| formula | system | theory | remark | result |
|---|---|---|---|---|
| 2-atom Co cluster on bare CoSi2(111), ending in a Si-Co-Si trilayer | lowest-energy 2D structure, lying flat | r2SCAN+rVV10 | the flat form isn't level | d_min(Co-Co) in the cluster 2.42 Å; closest contact with a surface Si atom 2.24 Å; cluster charge by Bader (QTAIM) partitioning 0.14 e; Hirshfeld-partitioned net spin moment on the supported cluster 3.5 Bohr magnetons; cluster adhesion energy referenced to the unrelaxed gas-phase cluster in its supported shape (positive means bound) 7.55 eV |
| 4-atom Co cluster on hydroxylated monoclinic HfO2(-111), with 2.3 terminal OH and 2.3 bridging OH per nm² | most stable 3D or vertical isomer | r2SCAN+rVV10 | - | d_min(Co-Co) in the cluster 2.23 Å; closest contact with a surface O atom 1.87 Å; cluster charge by Bader (QTAIM) partitioning 0.36 e; Hirshfeld-partitioned net spin moment on the supported cluster 6.5 Bohr magnetons; cluster adhesion energy referenced to the unrelaxed gas-phase cluster in its supported shape (positive means bound) 4.59 eV |